DFT results

[r2SCAN] MnPd7Bi2As2 (No. 139): sizes of spin moments (with spin-orbit coupling, Mn) = 4.21 μB, net spin moment (with spin-orbit coupling) = 4.30 μB per formula unit
[r2SCAN] Na2ScIrO6 (No. 87): sizes of spin moments (with spin-orbit coupling, Ir) = 0.45 μB
[r2SCAN] Li2SrNpF8 (No. 5): sizes of spin moments (with spin-orbit coupling, Np) = 2.49 μB, net spin moment (with spin-orbit coupling) = 2.87 μB per formula unit
[r2SCAN+rVV10] Na2CeUSe4 (P2/m): sizes of spin moments (with spin-orbit coupling, Ce) = 1.01 μB, sizes of spin moments (with spin-orbit coupling, U) = 2.49 μB
[r2SCAN] Mn2Pd2Au3 (No. 12): sizes of spin moments (with spin-orbit coupling, Mn) = 4.21 μB
[r2SCAN+rVV10] Cs2KPuCl6 (No. 14): sizes of spin moments (with spin-orbit coupling, Pu) = 4.53 μB
[r2SCAN] Sr7EuIr2O12 (No. 155): sizes of spin moments (with spin-orbit coupling, Eu) = 6.14 μB, sizes of spin moments (with spin-orbit coupling, Ir) = 0.15 μB, net spin moment (with spin-orbit coupling) = 6.97 μB per formula unit
[r2SCAN] Li2PuSe3 (No. 12): sizes of spin moments (with spin-orbit coupling, Pu) = 3.98 μB
[r2SCAN+U] spiroffite-type Co2Te3O8: sizes of spin moments (with spin-orbit coupling, Co) = 2.59 μB
[r2SCAN+rVV10] TiNb2Te2Se4 (Cm): sizes of spin moments (with spin-orbit coupling, Nb) = 0.52 μB, net spin moment (with spin-orbit coupling) = 1.61 μB per formula unit
[r2SCAN+rVV10] EuPb2P2 (R-3m): sizes of spin moments (with spin-orbit coupling, Eu) = 6.72 μB, net spin moment (with spin-orbit coupling) = 6.95 μB per formula unit
[r2SCAN] RaAgF4 (No. 140): sizes of spin moments (with spin-orbit coupling, Ag) = 0.56 μB
[r2SCAN+rVV10] ordered Na0.5Li0.5PuSe2 (No. 63): sizes of spin moments (with spin-orbit coupling, Pu) = 4.63 μB
[r2SCAN] Ni2RhPt5 (No. 55): sizes of spin moments (with spin-orbit coupling, Ni) = 0.96 μB, sizes of spin moments (with spin-orbit coupling, Rh) = 0.53 μB, sizes of spin moments (with spin-orbit coupling, Pt) = 0.19 μB, net spin moment (with spin-orbit coupling) = 3.22 μB per formula unit
[r2SCAN] Fe3Ir13 (No. 38): sizes of spin moments (with spin-orbit coupling, Fe) = 3.18 μB
[r2SCAN+U] CsCrPuO6 (No. 74): sizes of spin moments (with spin-orbit coupling, Cr) = 1.71 μB, sizes of spin moments (with spin-orbit coupling, Pu) = 1.32 μB, net spin moment (with spin-orbit coupling) = 2.96 μB per formula unit
[r2SCAN+rVV10] Cs6HgBr5 (No. 12): sizes of spin moments (with spin-orbit coupling, Hg) = 0.22 μB
[r2SCAN] Ca2CuIrO6 (P21/c): sizes of spin moments (with spin-orbit coupling, Cu) = 0.72 μB, sizes of spin moments (with spin-orbit coupling, Ir) = 0.95 μB
[r2SCAN+rVV10] KAgPuTe3 (No. 63): sizes of spin moments (with spin-orbit coupling, Pu) = 4.37 μB
[r2SCAN] PuIr6Si4 (P-6m2): sizes of spin moments (with spin-orbit coupling, Pu) = 4.42 μB
[r2SCAN+U+rVV10] MnPuCl6 (No. 12): sizes of spin moments (with spin-orbit coupling, Mn) = 4.45 μB, sizes of spin moments (with spin-orbit coupling, Pu) = 3.70 μB
[r2SCAN+rVV10] Ba5IrBr5 (No. 12): sizes of spin moments (with spin-orbit coupling, Ir) = 0.16 μB
[r2SCAN+rVV10] Cs2UNpS4 (No. 10): sizes of spin moments (with spin-orbit coupling, U) = 2.36 μB, sizes of spin moments (with spin-orbit coupling, Np) = 3.51 μB
[r2SCAN] Ni3RuIr3 (No. 176): sizes of spin moments (with spin-orbit coupling, Ni) = 0.55 μB, sizes of spin moments (with spin-orbit coupling, Ir) = 0.16 μB, net spin moment (with spin-orbit coupling) = 2.02 μB per formula unit
[r2SCAN+rVV10] C10H8Cl4N2Re (No. 7): sizes of spin moments (with spin-orbit coupling, Re) = 1.44 μB
[r2SCAN+rVV10] MgPu2Br6 (No. 12): sizes of spin moments (with spin-orbit coupling, Pu) = 5.08 μB, net spin moment (with spin-orbit coupling) = 11.74 μB per formula unit
[r2SCAN+rVV10] CuMnTe4 (No. 10): sizes of spin moments (with spin-orbit coupling, Mn) = 3.91 μB, net spin moment (with spin-orbit coupling) = 3.78 μB per formula unit
[r2SCAN+U] TlMgUCl6 (No. 163): sizes of spin moments (with spin-orbit coupling, U) = 2.61 μB, net spin moment (with spin-orbit coupling) = 2.90 μB per formula unit
[r2SCAN+rVV10] Sr2CuO2ICl (I4mm): sizes of spin moments (with spin-orbit coupling, Cu) = 0.50 μB
[r2SCAN] VPd4Pt3 (Pmmn): sizes of spin moments (with spin-orbit coupling, V) = 0.91 μB
[r2SCAN] Li4YPu3S8 (No. 166): sizes of spin moments (with spin-orbit coupling, Pu) = 4.54 μB, net spin moment (with spin-orbit coupling) = 14.55 μB per formula unit
[r2SCAN] K2PuSi2O6 (No. 166): sizes of spin moments (with spin-orbit coupling, Pu) = 3.39 μB